According to ωB97M-V//ωB97X-D3(BJ), the gas-phase dissociation Cu(acac)(NH3)⁻ (in loosely held pieces) → Cu(acac)⁻ + NH3 (acac: acetylacetonato) (remark: not checked against measurements; the ion is at best metastable; a dipole-bound anion wouldn't show in this basis) has a D(0 K) of 0.27 eV.